Calculated properties

DFT-LDA predicts that LiCuClBr [R3m, No. 160] (remark: doubtful: it includes the strain energy of another functional's geometry) has a formation energy of -1.17 eV per atom.
DFT (PBE) gives Li₂AgF₃ [P3̄m1, No. 164] a formation energy of -2.28 eV per atom.
DFT-LDA predicts that Ba₂FeCoO₆ [Fm3̄m, No. 225] has a formation energy of -2.11 eV per atom.
rev-vdW-DF2 predicts that SnReS3Se [P3m1] has a formation energy of -0.17 eV per atom.
PBE+D3 gives Cs2CaZnBr6 [Fm-3m] (remark: doubtful: it includes the strain energy of another functional's geometry) a formation energy of -1.90 eV per atom.
Experiment gives FeCr2O4 (Fd-3m) a formation enthalpy of -341.9 kcal/mol (298 K). DFT (PBE) predicts that spinel FeCr₂O₄ (remark: doubtful: it includes the strain energy of another functional's geometry) has a formation energy of -1.71 eV per atom.
DFT (PBE) predicts that VSnPtSe₆ [P3m1, No. 156] (remark: doubtful: it includes the strain energy of another functional's geometry) has a formation energy of -0.40 eV per atom.
DFT (PBE) gives ordered PtSn₀.₅Si₀.₅ [Pmn2₁, No. 31] (remark: doubtful: it includes the strain energy of another functional's geometry) a formation energy of -0.51 eV per atom.
DFT (PBEsol) gives ordered ZnS₀.₅Se₀.₅ [Cm, No. 8] a formation energy of -0.73 eV per atom.
DFT (PBE) gives TaNbWC₃ [P6̄2m, No. 189] a formation energy of -0.06 eV per atom.
PW91 gives WSe₃ [P4/nmm, No. 129] (remark: doubtful: it includes the strain energy of another functional's geometry) a formation energy of 0.12 eV per atom.
r2SCAN meta-GGA predicts that thortveitite-type Cd2As2O7 [C2/m] (remark: doubtful: it includes the strain energy of another functional's geometry) has a formation energy of -1.43 eV per atom.
PET-OMAD-S (machine-learned potential) predicts that Al₃P₂As [Imm2, No. 44] has a formation energy of -0.52 eV per atom.
DFT (PBEsol) gives RuIr [P4/mmm, No. 123] a formation energy of -0.02 eV per atom.
DFT-LDA gives MgSe2O5 [C2/c] (remark: doubtful: it includes the strain energy of another functional's geometry) a formation energy of -1.61 eV per atom.
MS2 predicts that MgSn₅O₆ [P4mm, No. 99] (remark: doubtful: it includes the strain energy of another functional's geometry) has a formation energy of -1.58 eV per atom.
PET-OMat-S (machine-learned potential) predicts that BaMnSTe [Pmm2, No. 25] has a formation energy of -1.07 eV per atom.
DFT (PBEsol) gives Pb₃SnTi₂O₉ [P4/mmm, No. 123] a formation energy of -2.04 eV per atom.
LAK gives Pb₂BiTaO₆ [I4/m, No. 87] (remark: doubtful: it includes the strain energy of another functional's geometry) a formation energy of -2.02 eV per atom.
Experiment gives HfO2 (monoclinic, P21/c) a formation enthalpy of -1144.7 kJ/mol (298 K). DFT (PBEsol) predicts that tetragonal HfO₂ has a formation energy of -3.59 eV per atom.
DFT (PBE) predicts that MnWSn [P6₃/mmc, No. 194] (remark: doubtful: it includes the strain energy of another functional's geometry) has a formation energy of 0.70 eV per atom.
When SiO2 (P3221) is measured, the formation enthalpy is -910.7 kJ/mol (alpha quartz, single crystal, 298.15 K). PBE+D3(BJ) gives alpha-quartz SiO₂ a formation energy of -2.69 eV per atom.
r2SCAN meta-GGA gives In₃Ga₃P₅As [P3m1, No. 156] (remark: doubtful: it includes the strain energy of another functional's geometry) a formation energy of -0.40 eV per atom.
revPBE+D3(BJ) gives AlB3N3As [Pmm2] a formation energy of -0.12 eV per atom.
r2SCAN meta-GGA gives PbSrGe₂O₆ [P4/mmm, No. 123] a formation energy of -1.96 eV per atom.
DFT-LDA predicts that Ca₂Mg₄PBi₃ [P3m1, No. 156] (remark: doubtful: it includes the strain energy of another functional's geometry) has a formation energy of -0.67 eV per atom.
SCAN gives Fe₂GeO [Cmmm, No. 65] (remark: doubtful: it includes the strain energy of another functional's geometry) a formation energy of -0.37 eV per atom.
r2SCAN+D3(BJ)-ATM gives tetragonal perovskite RbTaO3 [P4mm] a formation energy of -2.87 eV per atom.
r2SCAN meta-GGA gives HfZrCrN₃ [I4mm, No. 107] (remark: doubtful: it includes the strain energy of another functional's geometry) a formation energy of -1.53 eV per atom.
DFT (PBEsol) predicts that Ta₂CSi [R3̄m, No. 166] has a formation energy of -0.44 eV per atom.
DFT (PBE) gives DyCoPt [P6₃/mmc, No. 194] a formation energy of -0.65 eV per atom.
DFT-LDA gives ordered GeSe₀.₇₅Te₀.₂₅ [P4mm, No. 99] a formation energy of -0.16 eV per atom.